| compound | space group | case | method | remark | result | observed |
|---|---|---|---|---|---|---|
| F dopant at the O site of amorphous Ga-Zn-O with cation ratio Ga:Zn = 5:1 | - | site: O, original bonds: O–Ga 1.84 Å, O–Ga 1.92 Å, O–Ga 1.96 Å | HISS | a learned potential made the glass; not checked against measurements; one site in one model | reaction energy Er for occupying the vacant O site from ½F2 (charge state going from 0 to +1, electron chemical potential at the CBM, negative if downhill) -4.34 eV; reaction energy Er for occupying the vacant O site from ½F2 (charge state going from +2 to +1, electron chemical potential at the CBM, negative if downhill) -5.32 eV | - |
| NF3/Ru(0001), clean surface | - | molecular adsorbate, areal density 0.99 nm⁻² | rev-vdW-DF2 | the same calculation in r2SCAN+rVV10 missed its lab check; at best metastable, as a reacted form is lower in r2SCAN+rVV10 | E_ads (negative for stable adsorption) -0.51 eV | - |
| gas-phase reaction GeH3 → GeH2 + H | - | - | a collision-limit estimate on r2SCAN-D4//PBE0-D3(BJ) | not checked against measurements | log10 of an upper bound on the high-pressure rate constant in s⁻¹ at 200 °C -12.7; log10 of an upper bound on the high-pressure rate constant in s⁻¹ at 300 °C -7.6; log10 of an upper bound on the high-pressure rate constant in s⁻¹ at 400 °C -4.1 | - |
| [RuF2(OH)2(H2O)2]⁻(aq) | - | geometry: octahedral, multiplicity: 2 | B3LYP-D4/C-PCM with 12 explicit outer waters | - | average ruthenium–fluorine bond length 2.019 Å; mean Ru–OH bond distance 2.018 Å; d_avg(Ru–OH₂) 2.112 Å; number of hydrogen bonds donated to outer-sphere water molecules 4; count of accepted hydrogen bonds from outer-sphere water 7 | - |
| NbNiGe | Pnma | r2SCAN structure, axes b < a < c | r²SCAN | - | ballistic conductance per unit area across the (001) plane 0.357 ×10¹⁵ S/m²; ballistic conductance per unit area across the (100) plane 0.491 ×10¹⁵ S/m²; ballistic conductance per unit area across the (010) plane 0.298 ×10¹⁵ S/m²; ballistic conductance per unit area across the (110) plane 0.343 ×10¹⁵ S/m²; ballistic conductance per unit area across the (101) plane 0.445 ×10¹⁵ S/m²; ballistic conductance per unit area across the (011) plane 0.328 ×10¹⁵ S/m² | - |
| amorphous InGaZnO4 of low density (5.53 g/cm³) | - | Zn atom (bonded to 5 O; 3.61 Å from the defect) at interstitial H (charge +1; as a hydroxyl; nearest metals Zn at 2.4 Å, In at 2.6 Å, In at 2.7 Å, Ga at 2.9 Å and In at 3.4 Å) | r²SCAN | such values missed their lab check; a learned potential made the glass; includes a lasting rearrangement of the glass | C_Q(⁶⁷Zn) -5.9 MHz; EFG asymmetry parameter η 0.55 | - |
| reaction Mo((CH3)3CN)Cl* → MoCl* + (CH3)3CN* on Mo(110) | - | - | harmonic transition-state theory on r2SCAN+rVV10//rev-vdW-DF2 | the same calculation in rev-vdW-DF2 missed its lab check on barriers; the saddle is mainly another motion than the bond's breaking | log10 kf(200 °C) in s⁻¹ 5.9; log10 kf(300 °C) in s⁻¹ 7.0; log10 kf(400 °C) in s⁻¹ 7.8; common logarithm of the rate constant of the back reaction in s⁻¹ per site, at 300 °C and unit coverages 6.5 | - |
| bulk HfF4 | C2/c | etch reaction HfF4(s) + TMEDA(g) → HfF4(TMEDA)(g) (TMEDA = tetramethylethylenediamine) | rev-vdW-DF2//r2SCAN+rVV10 | only r2SCAN+rVV10 has a lab check's verdict | energy change of the overall reaction per etched atom 0.13 eV | - |
| wurtzite AlN | - | magnesium interstitial (Mg_i), charge state +2, free-carrier scattering neglected, defect concentration 1 × 10²⁰ cm⁻³ | HSE06 (partly with r2SCAN force constants) + T-matrix and Boltzmann transport | the same calculation in r2SCAN missed its lab check on dopants that give free carriers; the defect's scattering is probably a little low | κ_lat perpendicular to c at room temperature 191 W/(m·K); κL ∥ c at room temperature 168 W/(m·K) | - |
| GaN (P63mc) with Mg on 2.08% of the Ga sites (9.2×10²⁰ cm⁻³) | - | periodic array of neutral dopants, at the undoped r2SCAN lattice, no spin-orbit coupling | TASK on r2SCAN geometries | not checked against measurements | doped-to-undoped band velocity ratio at the Fermi surface, corrected for supercell band folding 0.93; Bloch spectral weight of the unfolded band at the Fermi level EF 91 %; proportion of the band's wavefunction weight on Mg sites at E = EF 0.4 %; band weight on replaced host atom (undoped, at FS) 0.5 % | - |
| 180° domain wall on the (10-10) plane in wurtzite Al0.833Yb0.167N | - | zigzag-type IDB*, one random solid-solution snapshot, N = 216 sites | r2SCAN on r2SCAN+rVV10 geometries | not checked against measurements | areal energy density of the domain wall 192 mJ/m²; mean Eb for domain wall motion by one step, wall kept flat 489 mJ/m² | - |
| gaseous WH2F⁺ | - | cation of: fluorodihydridotungsten | ωB97M-V//ωB97X-D3(BJ) | - | 2S+1 (ground state) 3 | - |
| LaIr5 | P6/mmm | r2SCAN structure | r2SCAN + spin-orbit coupling + Boltzmann transport with a constant mean free path | the same calculation in r2SCAN missed its lab check | Hall carrier density at 295 K from the absolute value of the average Hall coefficient 3.02 ×10²² cm⁻³; Hall mobility per nm of mean free path at 295 K 1.99 cm²/(V s) | - |
| zinc blende GaAs | - | titanium atom occupying a gallium lattice site (Ti_Ga), total magnetization (μB): 1 for q = 0, 2 for q = -1 | r²SCAN | one charge would lose its carrier to a band | configuration-coordinate difference ΔQ between the q = 0 and q = -1 equilibrium geometries 1.16 amu^½ Å; ΔR_max between charge states 0 and -1 0.03 Å | - |
| peroxide defect formed by hole self-trapping (charge state +2) in amorphous In-Ga-Zn-O (In:Ga:Zn = 10:1:1) | - | localized within a few Å of a VBM O site, initially with d(O–Zn) = 2.08 Å and d(O–In) = 2.10, 2.11, 2.21 Å | DD-PBE0 | a learned potential made the glass; not checked against measurements, and a related check on crystals missed; one site in one model | (+2/0) transition level below the conduction band 1.61 eV; (+2/0) transition level above the valence band 1.15 eV | - |
| Si0.5Ge0.5(100)-p(2×2) (clean, asymmetric-dimer model) | - | Cl atom (bonded to Si of the surface) of reacted SiHCl3 (split into Cl2HSi (on Ge) and Cl (on Si)), at a coverage of 0.82/nm² | HSE06 ΔSCF on r2SCAN+rVV10 geometries | its lab check passed, but had no case like this; one random arrangement of the alloy; other products may be lower | BE(Cl 2p3/2) relative to E_vac of the surface prior to adsorption (single-line experimental calibration) 203.85 eV | - |
| amorphous SiO2 with 4.1 OH per nm² | - | reaction O-H* + MoO2Br2 → O-MoO2Br* + HBr at a full inhibitor layer of acetic acid (bound by AcOH + OH* → C2H3O2* + H2O; 3.4 per nm²), less one molecule per cell,, 1.45 nm² cell, gas at 10 Pa | transition-state theory on r2SCAN+rVV10 | not checked against measurements; one patch of a glass that a learned potential made; the slab has a lower form; with estimated vibrations | log10(r_net / s⁻¹) per site at 250 °C, competing reactions neglected -1.0; log10(r_net / s⁻¹) per site at 400 °C, competing reactions neglected -0.9; log10(r_net / s⁻¹) per site at 550 °C, competing reactions neglected -0.9 | - |
| cubic BN | - | oxygen atom occupying a nitrogen lattice site (O_N), charge -1, atom: B with 3 N at 1.53 Å and 1 B at 1.64 Å, 2.3 Å from the defect | HSE06 ΔSCF on r2SCAN geometries | such values missed their lab check, which had only other elements | B 1s core-level shift relative to the perfect crystal -3.06 eV | - |
| O-site F dopant in amorphous InGaZnO (In/Ga/Zn = 5/1/3) | - | - | HSE06 (relaxed in HSE06) | a learned potential made the glass; not checked against measurements; some sites trap no further electrons; some of its traps are shallow in r2SCAN, and may ionise in a larger cell | σ[ε(+1/-1)], site-to-site 0.31 eV | - |
| BN* dissociation to B* and N* on the Ni/Si-terminated NiSi(111) surface | - | - | harmonic transition-state theory on optB88-vdW//rev-vdW-DF2 | the same calculation in rev-vdW-DF2 missed its lab check on barriers; the barrier may be far too high, as the path may not begin at the reactant's lowest pose | log10 kf(200 °C) in s⁻¹ -3.6; log10 kf(300 °C) in s⁻¹ -0.6; log10 kf(400 °C) in s⁻¹ 1.5 | - |
| reaction Al(CH3CH(CH2)CH3)3(g) → 1/4 Al4C3(s) + 9/2 C(s) + 27/4 CH4(g) | - | - | RPBE//rev-vdW-DF2 | this method missed its lab check, putting depositions too far uphill | ZPE-uncorrected reaction energy (electronic energies only) -3.07 eV; thermodynamic driving force as ΔG of reaction at 200 °C, each gas at 1 bar -6.94 eV; thermodynamic driving force as ΔG of reaction at 300 °C, each gas at 1 bar -7.64 eV; thermodynamic driving force as ΔG of reaction at 400 °C, each gas at 1 bar -8.34 eV | - |
| a-HfO2/a-SiO2 stack | - | Hf atom (bonded to 6 O at 2.01 to 2.81 Å; 2.0 Å from the defect's centre; 4.8 Å into the amorphous HfO2 from the interface) at an O vacancy (charge 0; 5.5 Å into the amorphous HfO2 from the interface) in a stack | HSE06 | one small model of the interface | IAO atomic charge of hafnium in the electronic ground state 1.28 e | - |
| (0001) surface of β-Si3N4 covered by 6.0 NH2 and 6.0 NH per nm² | - | reaction N-H* + SiH4 → N-SiH3* + H2 (first ligand exchange), 1.50 nm² slab cell | transition-state theory on rev-vdW-DF2//r2SCAN+rVV10 | r2SCAN+rVV10 missed its lab check on barriers | log10 of the number of barrier crossings per second per free site from the gas at 1 Torr, 100 °C -13.8; log10 of the number of barrier crossings per second per free site from the gas at 1 Torr, 200 °C -10.4; log10 of the number of barrier crossings per second per free site from the gas at 1 Torr, 300 °C -8.1; log10 of the number of barrier crossings per second per free site from the gas at 1 Torr, 400 °C -6.6; log10 of the surface reaction rate constant in s⁻¹, starting from the adsorbed state, at 100 °C -6.2; log10 of the surface reaction rate constant in s⁻¹, starting from the adsorbed state, at 200 °C -2.5 | - |
| dissociative attachment process e + SnBr3I → I + SnBr3⁻ in the gas phase | - | - | ωB97M-V//ωB97X-D3(BJ) | not checked against measurements | thermochemical threshold at 0 K -1.74 eV | - |
| TiSi2(110) | Fddd | outer planes as cut: Si2/Ti2/Si2/Si2 at depths of 0.0/0.7/1.4/2.1 Å, axes: 4.8 × 8.3 × 8.5 Å | rev-vdW-DF2 | not checked against measurements | workfunction 4.3 eV | TiSi2 (Fddd): work function 4 eV |
| model native oxide of W: a-WO3, 4.1 OH nm⁻² | - | reaction Hf(MeCp)2Me(OMe) → Hf(MeCp)2(OMe)* + Me* (Hf(MeCp)2Me(OMe) = methoxo(methyl)bis(methylcyclopentadienyl)hafnium), lateral cell area: 1.46 nm² | HSE06-D3(BJ)//r2SCAN+rVV10 | r2SCAN+rVV10 missed its lab check on barriers; a lower path may exist; one patch of a glass that a learned potential made | energy barrier with respect to the adsorbed state 1.34 eV; transition-state energy relative to the separated reactants -0.14 eV | - |
| gaseous MnI(CO)5 | - | name: pentacarbonyliodomanganese | PBE0-D3(BJ)//ωB97X-D3(BJ) | not checked against measurements; the double hybrid and the other functionals disagree; probably a little low, as the bonds to iodine come out too short | vertical electron affinity 0.72 eV | - |
| amorphous ternary oxide containing indium and gallium in a mole ratio of 1 to 1 | - | O atom (bonded to 2 In and 2 Ga; to 1 In and 2 Ga without the defect; 2.94 Å from the defect) at an O vacancy holding one H (charge +1; as H on metal; the missing O was bonded to 3 In; nearest metals In at 2.0 Å, In at 2.2 Å, In at 2.5 Å, Ga at 3.4 Å and In at 3.4 Å) | HSE06 on r2SCAN geometries | such values missed their lab check; a learned potential made the glass | ¹⁷O quadrupole coupling constant (C_Q) -2.79 MHz | - |
| free-standing (011) slab of polar orthorhombic (Pca21) ZrO2 with 8 cation layers | - | polar axis c, with 1 × (O²⁻ added on the positive face and O²⁻ taken off on the negative face) per 38 Å² cell | r2SCAN on r2SCAN+rVV10 geometries | not checked against measurements | bulk energy of the parent phase with respect to monoclinic P21/c bulk 50.0 meV per cation | - |
| amorphous Al2O3 with 7.2 OH per nm², carrying the product of Mo(cht)(CO)3 → Mo(cht)(CO)2* + CO | - | H2 adsorbed, lateral cell area: 1.11 nm² | ωB97M-V//r2SCAN+rVV10 | not checked against measurements; one patch of a glass that a learned potential made; the slab has a lower form | adsorption energy of the intact molecule, negative when bound -0.16 eV | - |
| Si | Fd-3m | F on an interstitial site at the Frank sessile partial dislocation of interstitial type, Burgers vector 1/3⟨111⟩, line along ⟨110⟩, fault plane (111), core structure: 5/7 ring, with every atom fourfold, one defect per 15.4 Å of line | r²SCAN | this method missed its lab check | defect–dislocation binding energy at EF = EV + 0.16 eV, positive for attraction 1.19 eV; defect–dislocation binding energy at EF = EV + 0.42 eV, positive for attraction 1.19 eV | - |
| β-Ga2O3 | C2/m | arsenic atom occupying an oxygen lattice site (As_O), O site, CN = 3 (Ga), d_avg = 1.91 Å, M = 0 μB (q = +3), 1 μB (q = +2), metastable at q = +3 | HSE06 | it has rearranged away from the named sites; one charge is never the lowest (negative U); the host also self-traps holes; such barriers missed their lab check, and real ones can be far lower | hole capture barrier Eb (classical, CCD, initial charge state q = +2) 0.13 eV | - |